Computed values

Q: What does DFT (PBEsol) give for CaSc2Se4 (I422) (at the lattice parameters of CaAl2Se4) (remark: doubtful)?
A: The average high-frequency dielectric constant is 8.409 and the zero-frequency electronic refractive index (directional average) is 2.900.

Task: estimate the HSE06+D3(BJ) result for CuC4N2H4Cl2 (C2/m) (at 1.5 GPa).
Answer: softest optical mode frequency at q = 0 (negative if unstable) 104.3 cm^-1

Q: What does HSE06 hybrid DFT give for Ca2CdSeO6 (R3) (on the lattice of Ca2CdTeO6)?
A: The theoretical smallest direct gap is 2.765 eV.

Q: What does HISS give for GaLaSeTe (Pmc21)?
A: The theoretical energy gap is 0.87 eV.

Q: What does DFT (PBEsol) give for Cu2MnSe3SnTe (Cm)?
A: The magnetization M is 0.58 μB per atom.

Task: estimate the DFT (PBEsol) result for MoNa2O2S2 (C2/c).
Answer: softest optical mode frequency at q = 0 (negative if unstable) 18.35 cm^-1

Task: estimate the SCAN result for Al2RhZr (P4/mmm).
Answer: electronic DOS in a window of about ±0.2 eV centered on the Fermi energy 0.591 states/eV per atom and ⟨v_F⟩ 4.533 10⁵ m/s

Task: estimate the PET-OMat-S (machine-learned potential) result for GaIn6P2As5 (R3m).
Answer: V/N 27.9 Å3/atom

Q: What does r2SCAN meta-GGA give for ScAgZnAl (F-43m) (+2% biaxial strain in the (001) plane)?
A: The softest optical mode frequency at q = 0 (negative if unstable) is 117.7 cm^-1.

Q: What does r2SCAN+D3(BJ) give for CaCl4Cs2 (I4/mmm)?
A: The average high-frequency dielectric constant is 2.491, the zero-frequency electronic refractive index (directional average) is 1.578 and the Δn (n_e − n_o) is 0.002.

Task: estimate the DFT (PBEsol) result for SrAg2GaS4 (I-42m) (remark: without LO-TO splitting).
Answer: highest Γ-point phonon frequency 343 cm^-1

Task: estimate the MACE-MPA-0 (machine-learned potential) result for RbVCl3 (P63/mmc) (remark: not the ground state; without LO-TO splitting).
Answer: highest Γ-point phonon frequency 256 cm^-1